In2Se2S in R3m by DFT (r2SCAN) → formation energy -0.71 eV/atom